Simulation summary

Bi3SbO2Se4 [Cm]; r2SCAN+D3(BJ)-ATM (remark: doubtful: it includes the strain energy of another functional's geometry); ΔH_mix relative to Bi2OSe2 (Cmc21) and Sb2OSe2 (Cmc21) -16.11 meV/atom